{"compound": "ferroelectric t-BaTiO3(001) (P4mm) between (001)-oriented iron plates with no voltage across them", "system": "16 cation planes thick, ending in TiO2 below and BaO above, bcc Fe strained to fit the film, abrupt single-domain model, polarized away from the top interface, reached by spontaneous reversal from the opposite polarity, at the interface that the polarization points away from", "method": "r²SCAN+rVV10", "remark": "not checked against measurements", "areal density of contacts from the film's O to the electrode's Fe [per nm²]": 6.4, "shortest length of contacts from the film's O to the electrode's Fe [Å]": 1.93, "mean length of contacts from the film's O to the electrode's Fe [Å]": 1.93, "areal density of contacts from the film's Ba to the electrode's Fe [per nm²]": 31.8, "shortest length of contacts from the film's Ba to the electrode's Fe [Å]": 2.78, "mean length of contacts from the film's Ba to the electrode's Fe [Å]": 3.42}